DFT results

| formula | symmetry | system | functional | remark | result | lab value |
|---|---|---|---|---|---|---|
| cubic Na$_3$PS$_4$ | - | (001) surface, thickness t = 17.3 Å | DFT-PBEsol | - | surface energy 0.3 J/m2 | - |
| Cd3PbSe4 | Pm-3m | - | PET-OMAD-S (machine-learned potential) | doubtful: the cell and its end members may not have kept one structure | energy of mixing from PbSe and CdSe in the Fm-3m structure 37.82 meV/atom | - |
| AuSn2Sb2 | C2/c | (001) surface, 13.0 Å film | DFT-PBEsol | - | surface energy 0.5 J/m2 | - |
| orthorhombic CaCl$_2$ | Pnnm | (001) surface, thickness t = 8.2 Å | optB88-vdW | - | surface energy 0.5 J/m2 | - |
| In$_2$PAs | I$\bar{4}$2d | (110) surface, thickness t = 4.2 Å | HSE06@PBE | - | ionization potential 5.6 eV | - |
| ilmenite NiTiO3 | R-3 | - | DFT-PBEsol | not the ground state | calculated widest gap near the Fermi level 0.702 eV; calculated gap between filled and empty levels 0.702 eV | - |
| ZrO$_2$ | P4$_2$/nmc | (100) surface, thickness t = 7.2 Å | DFT (LDA) | - | electron affinity 3.1 eV | ZrO2 (phase not stated): electron affinity 2.4 eV |
| Al$_2$PAs | P$\bar{4}$m2 | point defect O$_{\mathrm{P}}$, 1 of 8 replaced | DFT-PBE | doubtful: the moment doesn't fit the electron count, so bands are partly filled on this k-mesh | net spin moment of the cell 0.848 μB; largest spin moment on one atom 0.028 μB | - |
| AlGaP$_2$Se$_8$ | C2 | point defect Cl$_{\mathrm{Se}}$ (site 3 of 4), x_Cl = 12.5% | r2SCAN+D4 | - | net spin moment of the cell 1 μB; largest spin moment on one atom 0.165 μB | - |
| Ge3Si3N8 | P-6 | neutral O interstitial, 28-atom cell, from the pure elements | DFT-r2SCAN | doubtful: it includes the strain energy of another functional's geometry | formation energy 1.4 eV | - |
| orthorhombic CaTiO3 | Pnma | (001) surface, 10.7 Å film | DFT-PBEsol | - | mean distance to the nearest neighbour 1.947 Å; distance between the film's outermost nuclei 9.847 Å; shortest distance between two atoms 1.760 Å | - |
| tetragonal SrTiO$_3$ | I4/mcm | - | DFT-r2SCAN | - | formation energy -3.5 eV/atom | SrTiO3 (perovskite, Pm-3m): formation enthalpy -397 kcal/mol, or -3.44 eV/atom (298 K) |
| B2 ScAg | Pm-3m | neutral Sc vacancy, 32-atom cell, Sc-rich | DFT-r2SCAN | - | formation energy 2.1 eV | - |
| Fe$_5$Co$_2$Pt$_2$Ni | P2/m | - | DFT-r2SCAN | doubtful: it includes the strain energy of another functional's geometry | formation energy -0.2 eV/atom | - |
| IrNiGaBi | Pmn2$_1$ | - | r2SCAN+rVV10 | - | density of states within about 0.2 eV of the Fermi level 0.486 states/eV per atom | - |
| NbRu3Al2 | Cmmm | (010) surface, 6.4 Å film | DFT-PBEsol | - | mean distance to the nearest neighbour 2.607 Å; distance between the film's outermost nuclei 4.275 Å; shortest distance between two atoms 2.581 Å | - |